Calculated properties

Task: estimate the MACE-MPA-0 (machine-learned potential) result for Hf2FeIr2CuGa2 (P-4m2).
Answer: E_f -0.6 eV per atom

Q: What does SevenNet-0 (machine-learned potential) give for Ni6In2N (Fm-3m)?
A: The E_f is -0.1 eV per atom.

Q: What does DFT-LDA give for MgHg2O3 (P1) (remark: doubtful: it includes the strain energy of another functional's geometry)?
A: The E_f is -1.3 eV per atom.

Task: estimate the MACE-MPA-0 (machine-learned potential) result for Nb4NiAs (P4/mcc).
Answer: E_f -0.3 eV per atom

Task: estimate the r²SCAN result for ScAu2Si (Cmcm).
Answer: E_f -0.6 eV per atom

Experimentally, FeSi2 (Cmce) has a formation enthalpy of -19.4 kcal/mol (β-lebeauite, 298 K).
Task: estimate the GGA-PBEsol result for FeSi2 (Cmce).
Answer: E_f -0.6 eV per atom

Task: estimate the r²SCAN result for In8Ge2Sb4SeS (Amm2).
Answer: E_f -0.3 eV per atom

Q: What does vdW-DF3-opt2 give for Ba2TeH2 (I4/mmm) (remark: doubtful: it includes the strain energy of another functional's geometry)?
A: The E_f is -1.1 eV per atom.

Task: estimate the rVV10 result for ZrBrCl (P21/m).
Answer: E_f -1.7 eV per atom

Task: estimate the PET-MAD-S 1.6+D3(BJ) (machine-learned potential) result for AsSe2 (C2/m).
Answer: E_f -0.1 eV per atom

Q: What does r2SCAN+SOC give for Ti4AuIn3 (P4/mmm) (remark: doubtful: it includes the strain energy of another functional's geometry)?
A: The E_f is -0.3 eV per atom.

Task: estimate the mBEEF result for CoMgIn3 (Pm-3m).
Answer: E_f 0.1 eV per atom

Q: What does SevenNet-l3i5 (machine-learned potential) give for Cd4Sn4SeS5Te2 (I4mm)?
A: The E_f is -0.4 eV per atom.

Task: estimate the r²SCAN result for HfZr5In6 (Immm).
Answer: E_f -0.4 eV per atom

Task: estimate the r²SCAN result for Cs2Rb2Cd4Sb3As (I4mm).
Answer: E_f -0.5 eV per atom

Task: estimate the r2SCAN+rVV10 result for AuCoO2 (R-3m).
Answer: E_f -1.0 eV per atom

Task: estimate the GGA-PBEsol result for Li2Mn2TiSe6 (P-31m).
Answer: E_f -0.8 eV per atom

Task: estimate the rSCAN result for AlB2As3 (I-4m2) (remark: doubtful: it includes the strain energy of another functional's geometry).
Answer: E_f -0.1 eV per atom

Q: What does MACE-MPA-0 (machine-learned potential) give for Ca2HfO4 (Pbam)?
A: The E_f is -3.4 eV per atom.

Q: What does HSE06+D3(BJ) give for a sheet of SbVS4 (C2/m) (1 layer) (remark: doubtful: it includes the strain energy of another functional's geometry)?
A: The E_f is -0.6 eV per atom.

Task: estimate the PET-OMAD-S (machine-learned potential) result for Ti2PdPt (C2/m).
Answer: E_f -0.8 eV per atom

Task: estimate the BEEF-vdW result for Sr6TeS4Se (C2/m) (remark: doubtful: it includes the strain energy of another functional's geometry).
Answer: E_f -2.1 eV per atom

Task: estimate the PET-OMAD-S (machine-learned potential) result for Cd2Be4Se5S (P1).
Answer: E_f -0.7 eV per atom

Q: What does r2SCAN-L give for Ti6PdSb (Pm-3)?
A: The E_f is -0.3 eV per atom.